Relaxed structures from a DFT study of Mn substituting for Al at the coincidence interface of RhAl(110) with O-terminated α-quartz SiO2(0001)

They can include metastable forms and reference structures, such as a clean host or a free molecule. Learned potentials proposed many of the starting structures, and made any amorphous part.

A slab (Al60MnO72Rh61Si30, net moment 6.6 μB), relaxed in r2SCAN with the first 38 atoms held:
224
Lattice="0 8.4245 0 -14.8926 0 0 0 0 36.87" pbc="T T F"
Si -5.125 2.963 15.341
Si -7.641 7.001 15.289
Si -2.621 7.114 15.312
Si -10.2 2.523 15.372
Si -0.187 2.791 15.373
Si -12.622 6.789 15.406
O -1.437 8.027 15.895
O -3.936 3.695 16.121
O -11.61 2.44 16.175
O -14.025 6.661 16.205
O -8.972 6.839 16.205
O -6.437 7.47 16.239
O -1.427 2.673 16.416
O -6.325 2.757 16.416
O -9.073 2.814 16.507
O -14.063 3.468 16.507
O -3.625 6.866 16.564
O -11.574 7.216 16.624
Al -0.347 7.653 17.193
Al -12.498 3.417 17.413
Al -9.851 7.687 17.483
Al -3.614 3.521 17.828
Al -6.742 3.625 17.899
Al -0.682 3.595 17.859
Al -6.664 7.776 17.946
Al -9.608 3.59 18.023
Al -3.731 7.873 18.018
Rh -2.101 1.332 18.122
Al -12.581 7.77 18.12
Rh -14.122 1.272 18.214
Rh -8.294 1.284 18.189
Rh -11.154 1.368 18.217
Rh -5.258 1.433 18.183
Rh -11.219 5.459 18.215
Rh -14.065 5.607 18.196
Rh -8.239 5.644 18.19
Rh -5.18 5.597 18.221
Rh -2.212 5.625 18.195
O -2.75 1.038 6.499
O -8.442 1.497 6.643
O -6.134 5.413 6.63
O -11.154 5.583 6.607
O -4.103 1.056 6.681
O -13.622 1.512 6.815
O -1.95 4.697 6.777
O -10.154 6.411 7.568
O -5.232 6.357 7.58
O -12.612 2.352 7.749
O -7.538 2.222 7.766
Si -8.527 0.996 8.179
Si -3.431 1.278 8.244
Si -11.075 5.219 8.18
Si -6.109 5.151 8.225
Si -2.047 4.263 8.331
Si -13.467 1.123 8.382
O -2.781 2.786 8.407
O -10.401 3.881 8.715
O -7.964 8.015 8.658
O -12.765 8.184 8.82
O -2.749 8.32 8.807
O -5.372 3.909 8.882
O -9.788 1.351 9.119
O -0.625 3.973 9.094
O -2.642 5.585 9.111
O -4.757 1.387 9.219
O -7.346 5.526 9.183
O -12.265 5.623 9.19
O -14.658 1.446 9.414
Si -10.3 2.715 9.815
Si -7.879 6.906 9.822
Si -2.875 7.041 9.807
Si -12.751 6.986 9.907
Si -5.294 2.706 9.956
Si -0.334 2.79 10.139
O -11.738 2.402 10.496
O -9.327 6.581 10.476
O -14.214 6.782 10.521
O -4.345 6.965 10.496
O -6.758 2.419 10.594
O -1.681 2.394 10.929
O -9.271 3.176 10.969
O -1.809 7.322 11.014
O -6.888 7.452 10.974
O -4.26 3.161 11.121
O -11.75 7.338 11.13
O -14.117 3.274 11.209
Si -5.422 7.315 11.645
Si -12.656 2.884 11.742
Si -7.829 2.985 11.664
Si -10.259 7.103 11.69
Si -0.361 7.159 11.69
Si -2.863 2.931 11.885
O -9.689 0.086 12.223
O -7.355 4.411 12.238
O -5.078 0.289 12.392
O -12.023 4.199 12.415
O -14.749 0.049 12.515
O -2.446 4.347 12.542
O -12.724 1.697 12.839
O -0.384 5.97 12.782
O -5.464 6.132 12.752
O -7.978 1.951 12.9
O -10.268 6.045 12.927
O -3.006 1.81 13.03
Si -8.834 0.704 13.44
Si -6.4 4.995 13.406
Si -13.699 0.651 13.589
Si -4.081 0.746 13.584
Si -11.13 4.847 13.581
Si -1.36 4.96 13.559
O -5.506 3.806 14.016
O -0.426 3.775 14.144
O -3.324 7.839 14.069
O -7.843 8.045 14.074
O -10.204 3.737 14.289
O -12.768 7.931 14.273
O -9.878 1.15 14.602
O -7.311 5.573 14.606
O -12.121 5.423 14.739
O -14.468 1.421 14.796
O -4.811 1.446 14.835
O -2.077 5.683 14.8
Al -0.717 1.443 20.142
Al -6.707 1.459 20.132
Al -3.685 1.471 20.08
Rh -2.199 3.542 20.116
Rh -14.125 3.568 20.134
Al -6.684 5.681 20.123
Al -3.691 5.668 20.148
Al -0.727 5.673 20.113
Al -9.66 1.449 20.171
Al -12.637 1.463 20.167
Rh -11.141 3.546 20.187
Rh -8.15 3.574 20.158
Rh -5.186 3.569 20.156
Al -12.631 5.651 20.19
Al -9.665 5.677 20.161
Rh -14.134 7.744 20.19
Rh -11.118 7.767 20.185
Rh -8.163 7.779 20.184
Rh -5.187 7.797 20.159
Rh -2.22 7.8 20.169
Al -12.636 3.562 22.228
Al -9.66 3.568 22.229
Al -6.662 3.572 22.226
Al -3.695 3.566 22.207
Al -0.711 3.566 22.195
Rh -2.206 5.667 22.244
Al -12.633 7.777 22.221
Al -9.638 7.78 22.248
Al -6.685 7.787 22.221
Al -3.688 7.791 22.21
Al -0.727 7.778 22.228
Rh -14.122 1.458 22.256
Rh -11.144 1.46 22.289
Rh -8.165 1.481 22.273
Rh -5.182 1.466 22.251
Rh -2.21 1.481 22.257
Rh -14.129 5.672 22.271
Rh -11.139 5.677 22.279
Rh -8.159 5.672 22.273
Rh -5.187 5.69 22.256
Al -0.719 1.469 24.348
Rh -14.121 3.574 24.334
Rh -5.186 3.58 24.335
Rh -2.205 3.583 24.333
Al -3.697 5.68 24.341
Rh -14.12 7.788 24.335
Rh -5.19 7.79 24.34
Rh -2.212 7.786 24.328
Al -12.642 1.468 24.376
Al -9.658 1.472 24.375
Al -6.665 1.473 24.357
Al -3.69 1.474 24.36
Rh -11.142 3.578 24.358
Rh -8.166 3.575 24.352
Al -12.634 5.679 24.356
Al -9.646 5.679 24.367
Al -6.678 5.682 24.357
Al -0.719 5.681 24.355
Rh -11.138 7.785 24.353
Rh -8.161 7.794 24.354
Rh -14.136 1.455 26.429
Rh -11.146 1.471 26.437
Rh -8.163 1.47 26.425
Rh -5.185 1.492 26.424
Rh -2.187 1.47 26.419
Rh -14.108 5.696 26.4
Rh -11.138 5.679 26.424
Rh -8.164 5.684 26.427
Rh -5.193 5.664 26.413
Rh -2.219 5.686 26.4
Al -3.719 7.796 26.448
Al -12.641 3.573 26.481
Al -9.653 3.575 26.494
Al -6.692 3.576 26.477
Al -3.693 3.574 26.468
Al -0.7 3.567 26.461
Al -12.614 7.793 26.462
Al -9.654 7.788 26.491
Al -6.672 7.79 26.482
Al -0.717 7.802 26.472
Rh -11.151 3.555 28.482
Rh -8.159 3.573 28.488
Rh -5.182 3.557 28.523
Rh -14.127 3.666 28.454
Rh -2.216 3.661 28.48
Rh -14.106 7.689 28.476
Rh -2.221 7.699 28.464
Rh -11.149 7.797 28.481
Rh -8.158 7.786 28.481
Rh -5.189 7.8 28.459
Al -3.574 1.432 28.586
Al -12.778 1.474 28.644
Al -9.652 1.463 28.623
Al -6.668 1.468 28.642
Al -12.602 5.666 28.64
Al -9.662 5.68 28.627
Al -6.66 5.679 28.646
Al -3.736 5.711 28.602
Al -0.721 5.663 28.6
Rh -0.692 1.505 28.851
Al -0.726 8.127 30.338
Mn -3.649 3.554 30.518

A slab (Al60MnO72Rh61Si30, net moment 4.8 μB), relaxed in r2SCAN with the first 38 atoms held:
224
Lattice="0 8.4245 0 -14.8926 0 0 0 0 36.87" pbc="T T F"
Si -5.125 2.963 15.341
Si -7.641 7.001 15.289
Si -2.621 7.114 15.312
Si -10.2 2.523 15.372
Si -0.187 2.791 15.373
Si -12.622 6.789 15.406
O -1.437 8.027 15.895
O -3.936 3.695 16.121
O -11.61 2.44 16.175
O -14.025 6.661 16.205
O -8.972 6.839 16.205
O -6.437 7.47 16.239
O -1.427 2.673 16.416
O -6.325 2.757 16.416
O -9.073 2.814 16.507
O -14.063 3.468 16.507
O -3.625 6.866 16.564
O -11.574 7.216 16.624
Al -0.347 7.653 17.193
Al -12.498 3.417 17.413
Al -9.851 7.687 17.483
Al -3.614 3.521 17.828
Al -6.742 3.625 17.899
Al -0.682 3.595 17.859
Al -6.664 7.776 17.946
Al -9.608 3.59 18.023
Al -3.731 7.873 18.018
Rh -2.101 1.332 18.122
Al -12.581 7.77 18.12
Rh -14.122 1.272 18.214
Rh -8.294 1.284 18.189
Rh -11.154 1.368 18.217
Rh -5.258 1.433 18.183
Rh -11.219 5.459 18.215
Rh -14.065 5.607 18.196
Rh -8.239 5.644 18.19
Rh -5.18 5.597 18.221
Rh -2.212 5.625 18.195
O -2.752 1.035 6.5
O -8.438 1.499 6.646
O -6.135 5.408 6.629
O -11.153 5.582 6.606
O -4.104 1.058 6.684
O -13.622 1.514 6.814
O -1.946 4.702 6.78
O -10.154 6.41 7.567
O -5.234 6.354 7.576
O -12.614 2.354 7.749
O -7.536 2.224 7.77
Si -8.526 0.997 8.181
Si -3.43 1.279 8.246
Si -6.11 5.149 8.224
Si -11.076 5.219 8.18
Si -2.046 4.264 8.333
Si -13.468 1.125 8.381
O -2.78 2.786 8.408
O -10.401 3.882 8.716
O -7.963 8.016 8.659
O -12.766 8.185 8.82
O -2.748 8.321 8.809
O -5.372 3.909 8.884
O -9.788 1.352 9.118
O -0.625 3.975 9.097
O -2.643 5.585 9.111
O -4.755 1.386 9.222
O -7.347 5.526 9.182
O -12.265 5.625 9.189
O -14.66 1.447 9.414
Si -10.3 2.715 9.815
Si -7.879 6.906 9.822
Si -2.875 7.041 9.808
Si -12.751 6.987 9.907
Si -5.293 2.706 9.958
Si -0.334 2.79 10.14
O -11.738 2.401 10.497
O -9.327 6.581 10.476
O -14.214 6.783 10.521
O -4.345 6.965 10.497
O -6.757 2.419 10.595
O -1.681 2.394 10.93
O -9.271 3.176 10.969
O -1.809 7.322 11.015
O -6.888 7.451 10.975
O -4.261 3.162 11.123
O -11.75 7.339 11.129
O -14.118 3.273 11.21
Si -5.422 7.315 11.645
Si -12.656 2.884 11.743
Si -7.829 2.985 11.665
Si -10.259 7.104 11.69
Si -0.361 7.159 11.691
Si -2.863 2.932 11.887
O -9.689 0.086 12.223
O -7.355 4.411 12.238
O -5.078 0.289 12.392
O -12.023 4.199 12.416
O -14.749 0.049 12.515
O -2.446 4.348 12.543
O -12.724 1.697 12.84
O -0.383 5.97 12.783
O -5.463 6.132 12.753
O -7.978 1.952 12.901
O -10.268 6.045 12.926
O -3.006 1.811 13.031
Si -8.834 0.704 13.44
Si -6.4 4.995 13.406
Si -13.699 0.651 13.589
Si -4.081 0.746 13.585
Si -11.13 4.848 13.581
Si -1.36 4.96 13.559
O -5.506 3.806 14.017
O -0.426 3.775 14.144
O -3.324 7.839 14.069
O -7.843 8.046 14.074
O -10.203 3.737 14.289
O -12.767 7.931 14.273
O -9.878 1.15 14.603
O -7.311 5.573 14.607
O -12.121 5.423 14.739
O -14.468 1.421 14.797
O -4.811 1.446 14.836
O -2.077 5.683 14.8
Al -0.718 1.442 20.141
Al -6.707 1.46 20.133
Al -3.686 1.47 20.08
Rh -2.2 3.541 20.116
Rh -14.125 3.568 20.132
Al -6.683 5.682 20.124
Al -3.692 5.667 20.149
Al -0.728 5.673 20.112
Al -9.659 1.449 20.171
Al -12.636 1.462 20.166
Rh -11.14 3.545 20.185
Rh -8.149 3.574 20.159
Rh -5.186 3.569 20.158
Al -12.63 5.65 20.189
Al -9.665 5.677 20.161
Rh -14.134 7.743 20.188
Rh -11.117 7.767 20.184
Rh -8.162 7.779 20.186
Rh -5.187 7.797 20.161
Rh -2.222 7.8 20.169
Al -12.635 3.562 22.224
Al -9.661 3.568 22.228
Al -6.661 3.572 22.228
Al -3.696 3.566 22.207
Al -0.712 3.566 22.193
Rh -2.208 5.667 22.244
Al -12.632 7.776 22.218
Al -9.638 7.78 22.248
Al -6.684 7.788 22.224
Al -3.689 7.791 22.214
Al -0.728 7.777 22.226
Rh -14.122 1.457 22.251
Rh -11.143 1.46 22.287
Rh -8.165 1.482 22.275
Rh -5.183 1.466 22.256
Rh -2.211 1.48 22.258
Rh -14.129 5.672 22.266
Rh -11.138 5.676 22.278
Rh -8.159 5.672 22.273
Rh -5.187 5.691 22.261
Al -0.718 1.469 24.34
Rh -14.12 3.573 24.325
Rh -5.187 3.581 24.343
Rh -2.206 3.583 24.33
Al -3.696 5.678 24.345
Rh -14.121 7.786 24.33
Rh -2.212 7.784 24.333
Al -12.638 1.468 24.369
Al -9.661 1.471 24.375
Al -6.665 1.473 24.361
Al -3.692 1.476 24.363
Rh -11.142 3.579 24.356
Rh -8.168 3.576 24.351
Al -12.634 5.678 24.353
Al -9.648 5.68 24.367
Al -6.68 5.683 24.359
Al -0.718 5.678 24.35
Rh -11.139 7.785 24.352
Rh -8.161 7.796 24.355
Rh -5.189 7.79 24.353
Rh -14.131 1.46 26.409
Rh -11.148 1.472 26.436
Rh -8.165 1.471 26.426
Rh -5.186 1.504 26.441
Rh -2.185 1.482 26.41
Rh -14.109 5.689 26.394
Rh -11.14 5.679 26.423
Rh -8.167 5.686 26.427
Rh -5.194 5.656 26.424
Rh -2.213 5.669 26.403
Al -12.643 3.573 26.478
Al -9.658 3.576 26.497
Al -6.705 3.578 26.473
Al -3.689 3.573 26.479
Al -0.693 3.566 26.457
Al -12.617 7.79 26.46
Al -9.659 7.789 26.491
Al -6.675 7.792 26.488
Al -3.711 7.795 26.452
Al -0.712 7.8 26.468
Rh -11.163 3.557 28.483
Rh -8.162 3.578 28.492
Rh -14.136 3.662 28.458
Rh -2.209 3.657 28.52
Rh -14.102 7.697 28.463
Rh -2.204 7.706 28.454
Rh -11.151 7.797 28.478
Rh -8.167 7.789 28.482
Rh -5.19 7.804 28.462
Al -3.547 1.396 28.574
Al -9.662 1.47 28.624
Al -6.686 1.464 28.643
Rh -5.192 3.563 28.551
Al -12.613 5.675 28.641
Al -9.674 5.678 28.631
Al -6.677 5.692 28.644
Al -3.717 5.749 28.56
Al -0.703 5.689 28.634
Al -12.791 1.464 28.653
Rh -0.671 1.492 28.806
Al -3.679 3.585 30.369
Mn -0.718 8.126 30.506

A slab (Al60MnO72Rh61Si30, net moment 4.8 μB), relaxed in r2SCAN with the first 38 atoms held:
224
Lattice="0 8.4245 0 -14.8926 0 0 0 0 36.87" pbc="T T F"
Si -5.125 2.963 15.341
Si -7.641 7.001 15.289
Si -2.621 7.114 15.312
Si -10.2 2.523 15.372
Si -0.187 2.791 15.373
Si -12.622 6.789 15.406
O -1.437 8.027 15.895
O -3.936 3.695 16.121
O -11.61 2.44 16.175
O -14.025 6.661 16.205
O -8.972 6.839 16.205
O -6.437 7.47 16.239
O -1.427 2.673 16.416
O -6.325 2.757 16.416
O -9.073 2.814 16.507
O -14.063 3.468 16.507
O -3.625 6.866 16.564
O -11.574 7.216 16.624
Al -0.347 7.653 17.193
Al -12.498 3.417 17.413
Al -9.851 7.687 17.483
Al -3.614 3.521 17.828
Al -6.742 3.625 17.899
Al -0.682 3.595 17.859
Al -6.664 7.776 17.946
Al -9.608 3.59 18.023
Al -3.731 7.873 18.018
Rh -2.101 1.332 18.122
Al -12.581 7.77 18.12
Rh -14.122 1.272 18.214
Rh -8.294 1.284 18.189
Rh -11.154 1.368 18.217
Rh -5.258 1.433 18.183
Rh -11.219 5.459 18.215
Rh -14.065 5.607 18.196
Rh -8.239 5.644 18.19
Rh -5.18 5.597 18.221
Rh -2.212 5.625 18.195
O -2.75 1.038 6.499
O -8.442 1.497 6.643
O -6.134 5.413 6.63
O -11.154 5.583 6.607
O -4.103 1.056 6.681
O -13.622 1.512 6.815
O -1.95 4.697 6.777
O -10.154 6.411 7.568
O -5.232 6.357 7.58
O -12.612 2.352 7.749
O -7.538 2.222 7.766
Si -8.527 0.996 8.179
Si -3.431 1.278 8.244
Si -11.075 5.219 8.18
Si -6.109 5.151 8.225
Si -2.047 4.263 8.331
Si -13.467 1.123 8.382
O -2.781 2.786 8.407
O -10.401 3.881 8.715
O -7.964 8.015 8.658
O -12.765 8.184 8.82
O -2.749 8.32 8.807
O -5.372 3.909 8.882
O -9.788 1.351 9.119
O -0.625 3.973 9.094
O -2.642 5.585 9.111
O -4.757 1.387 9.219
O -7.346 5.526 9.183
O -12.265 5.623 9.19
O -14.658 1.446 9.414
Si -10.3 2.715 9.815
Si -7.879 6.906 9.822
Si -2.875 7.041 9.807
Si -12.751 6.986 9.907
Si -5.294 2.706 9.956
Si -0.334 2.79 10.139
O -11.738 2.402 10.496
O -9.327 6.581 10.476
O -14.214 6.782 10.521
O -4.345 6.965 10.496
O -6.758 2.419 10.594
O -1.681 2.394 10.929
O -9.271 3.176 10.969
O -1.809 7.322 11.014
O -6.888 7.452 10.974
O -4.26 3.161 11.121
O -11.75 7.338 11.13
O -14.117 3.274 11.209
Si -5.422 7.315 11.645
Si -12.656 2.884 11.742
Si -7.829 2.985 11.664
Si -10.259 7.103 11.69
Si -0.361 7.159 11.69
Si -2.863 2.931 11.885
O -9.689 0.086 12.223
O -7.355 4.411 12.238
O -5.078 0.289 12.392
O -12.023 4.199 12.415
O -14.749 0.049 12.515
O -2.446 4.347 12.542
O -12.724 1.697 12.839
O -0.384 5.97 12.782
O -5.464 6.132 12.752
O -7.978 1.951 12.9
O -10.268 6.045 12.927
O -3.006 1.81 13.03
Si -8.834 0.704 13.44
Si -6.4 4.995 13.406
Si -13.699 0.651 13.589
Si -4.081 0.746 13.584
Si -11.13 4.847 13.581
Si -1.36 4.96 13.559
O -5.506 3.806 14.016
O -0.426 3.775 14.144
O -3.324 7.839 14.069
O -7.843 8.045 14.074
O -10.204 3.737 14.289
O -12.768 7.931 14.273
O -9.878 1.15 14.602
O -7.311 5.573 14.606
O -12.121 5.423 14.739
O -14.468 1.421 14.796
O -4.811 1.446 14.835
O -2.077 5.683 14.8
Al -0.717 1.443 20.142
Al -6.707 1.459 20.132
Al -3.685 1.471 20.08
Rh -2.199 3.542 20.116
Rh -14.125 3.568 20.134
Al -6.684 5.681 20.123
Al -3.691 5.668 20.148
Al -0.727 5.673 20.113
Al -9.66 1.449 20.171
Al -12.637 1.463 20.167
Rh -11.141 3.546 20.187
Rh -8.15 3.574 20.158
Rh -5.186 3.569 20.156
Al -12.631 5.651 20.19
Al -9.665 5.677 20.161
Rh -14.134 7.744 20.19
Rh -11.118 7.767 20.185
Rh -8.163 7.779 20.184
Rh -5.187 7.797 20.159
Rh -2.22 7.8 20.169
Al -12.636 3.562 22.228
Al -9.66 3.568 22.229
Al -6.662 3.572 22.226
Al -3.695 3.566 22.207
Al -0.711 3.566 22.195
Rh -2.206 5.667 22.244
Al -12.633 7.777 22.221
Al -9.638 7.78 22.248
Al -6.685 7.787 22.221
Al -3.688 7.791 22.21
Al -0.727 7.778 22.228
Rh -14.122 1.458 22.256
Rh -11.144 1.46 22.289
Rh -8.165 1.481 22.273
Rh -5.182 1.466 22.251
Rh -2.21 1.481 22.257
Rh -14.129 5.672 22.271
Rh -11.139 5.677 22.279
Rh -8.159 5.672 22.273
Rh -5.187 5.69 22.256
Al -0.719 1.469 24.348
Rh -14.121 3.574 24.334
Rh -5.186 3.58 24.335
Rh -2.205 3.583 24.333
Al -3.697 5.68 24.341
Rh -14.12 7.788 24.335
Rh -5.19 7.79 24.34
Rh -2.212 7.786 24.328
Al -12.642 1.468 24.376
Al -9.658 1.472 24.375
Al -6.665 1.473 24.357
Al -3.69 1.474 24.36
Rh -11.142 3.578 24.358
Rh -8.166 3.575 24.352
Al -12.634 5.679 24.356
Al -9.646 5.679 24.367
Al -6.678 5.682 24.357
Al -0.719 5.681 24.355
Rh -11.138 7.785 24.353
Rh -8.161 7.794 24.354
Rh -14.136 1.455 26.429
Rh -11.146 1.471 26.437
Rh -8.163 1.47 26.425
Rh -5.185 1.492 26.424
Rh -2.187 1.47 26.419
Rh -14.108 5.696 26.4
Rh -11.138 5.679 26.424
Rh -8.164 5.684 26.427
Rh -5.193 5.664 26.413
Rh -2.219 5.686 26.4
Al -3.719 7.796 26.448
Al -12.641 3.573 26.481
Al -9.653 3.575 26.494
Al -6.692 3.576 26.477
Al -3.693 3.574 26.468
Al -0.7 3.567 26.461
Al -12.614 7.793 26.462
Al -9.654 7.788 26.491
Al -6.672 7.79 26.482
Al -0.717 7.802 26.472
Rh -11.151 3.555 28.482
Rh -8.159 3.573 28.488
Rh -5.182 3.557 28.523
Rh -14.127 3.666 28.454
Rh -2.216 3.661 28.48
Rh -14.106 7.689 28.476
Rh -2.221 7.699 28.464
Rh -11.149 7.797 28.481
Rh -8.158 7.786 28.481
Rh -5.189 7.8 28.459
Al -3.574 1.432 28.586
Al -12.778 1.474 28.644
Al -9.652 1.463 28.623
Al -6.668 1.468 28.642
Al -12.602 5.666 28.64
Al -9.662 5.68 28.627
Al -6.66 5.679 28.646
Al -3.736 5.711 28.602
Al -0.721 5.663 28.6
Rh -0.692 1.505 28.851
Al -0.726 8.127 30.338
Mn -3.649 3.554 30.518
